DFT results

At the EAM (force field) level, tetragonal FeNi4Pt4 (I4/mmm) shows a bulk elastic modulus of 201 GPa.

According to PET-OMat-S (machine-learned potential), tetragonal Cs2AuMnBr6 (I4/mmm) has a cell volume per atom of 37 A^3/atom.

According to rev-vdW-DF2, the (110) surface of tetragonal Hf2VC3 (I4/mmm) (9.0 Å thin film) has a WF of 4.1 eV.

At the r2SCAN level, WAgCu (I4mm) shows an E_f of 0.5 eV atom⁻¹.

According to r2SCAN, the (10-10) surface of trigonal PdNiSn2 (P-3m1) (6.9 Å thin film) has a nearest-neighbor distance averaged over all atoms of 2.568 Å, a film thickness (nucleus to nucleus) of 5.365 Å and a closest atom–atom distance of 2.543 Å.

At the TM level, tetragonal LaIrAl6 (P4/mmm) shows a density of states within about 0.4 eV of the Fermi energy of 0.329 states/eV per atom.

At the HSE06 level, a neutral phosphorus monovacancy (site 4 of 5) in monoclinic Ga5Al2P5As2 (Cm) (28-site supercell) shows a calculated largest energy gap near the Fermi level of 0.878 eV and a calculated E_gap (HOMO-LUMO) of 0.000 eV.

At the r2SCAN level, Ru3Pd3Al4Ga2 (C2/m) shows a density of 8.760 g cm⁻³, a nearest-neighbor distance averaged over all atoms of 2.577 Å, a cell length a of 12.91 Å, a unit-cell edge length b of 4.303 Å, a length of lattice vector c of 5.935 Å and an angle β between the conventional lattice vectors a and c of 90.04 °.

At the r2SCAN level, tetragonal Pd3PtCd2 (P4/mmm) shows a cell volume per atom of 16 A^3/atom.

According to r2SCAN, tetragonal Mn2Al (I4/mmm) has a density of states within about 0.4 eV of the Fermi energy of 0.786 states/eV per atom.

According to vdW-DF, In substituting for Si (site 2 of 2) in Pd2Si (P31m) (1 in 9) (remark: doubtful: it includes the strain energy of another functional's geometry) has an energy of substitution of 0.4 eV.

According to HISS, the (100) surface of monoclinic Rb2Si2Se5 (C2/c) (7.9 Å thin film) (remark: doubtful: it includes the strain energy of another functional's geometry) has a surface energy of 0.1 J m-2.

At the HSE06 level, neutral antisite rhodium on the magnesium sublattice in tetragonal MgRh2Si (P4/mmm) (32-site supercell) (remark: doubtful: a missing or small moment may come from starting with too little spin, or none) shows a density of states within about 0.4 eV of the Fermi energy of 0.277 states/eV per atom.

At the r²SCAN-L level, tetragonal Cd2SPo (I-42d) (remark: doubtful: the gap is so narrow that the bands may be inverted) shows a mh* (harmonic average over directions) of 0.090 m₀.

At the HSE06 level, a neutral Al vacancy (next to 1 P and 3 Sb) in Al5PSb4 (I-4) (40-atom cell) shows a calculated largest energy gap near the Fermi level of 1.126 eV and a calculated E_gap (HOMO-LUMO) of 0.000 eV.

At the PBEsol+DMFT level, the (110) surface of orthorhombic BaVS3 (C2221) (11.4 Å thin film) shows a maximum long-time d-shell magnetic moment in the paramagnetic phase of 0.985 μ_B, a maximum short-time (τ = 0) d-shell moment of 1.884 μ_B and an effective mass enhancement of 2.964.

At the MACE-MPA-0 (machine-learned potential) level, CuAgAu2Ga4O8 (C2/m) shows a transverse elastic wave velocity in the polycrystal of 2.405 km/s and a θD from elastic constants of 347.7 K.

At the r²SCAN+D3(BJ) level, a 2D form of rhombohedral ordered MoSe1.75S0.25 (R3m) (2-layer-thick film) (remark: doubtful) shows an electron affinity of 4.0 eV.

According to PET-MAD-S 1.6 (machine-learned potential), a bismuth-for-tellurium substitution (next to 2 Cd and 2 Hg) in monoclinic Cd4HgS3Te2 (Cm) (1/6 substitution) has an energy of substitution of 1.5 eV.

According to r2SCAN, Tl substituting for In in CuInTe2 (I-42d) (1 in 10) has an energy of substitution of 0.8 eV.

At the WC level, rhombohedral In4GaTe3Se2 (R-3m) (remark: doubtful) shows a density of states within about 0.2 eV of the Fermi energy of 0.468 states/eV per atom.

According to PBEsol, orthorhombic Ta4Ru3RhGa2Al2 (Imm2) (remark: doubtful: it relaxed to a cell whose proportions differ from the given one's by over 8%) has a longitudinal sound velocity vl (polycrystalline) of 5.046 km/s, a transverse elastic wave velocity in the polycrystal of 2.378 km/s and a θD from elastic constants of 323.7 K.

According to r2SCAN, orthorhombic GaSF (Pnnm) has a mh* (harmonic average over directions) of 1.255 m₀.

According to r²SCAN+D3(BJ), neutral interstitial sodium in cubic Cs2NaWF6 (Fm-3m) (30-atom supercell, elemental reference states) has a formation enthalpy of 1.3 eV.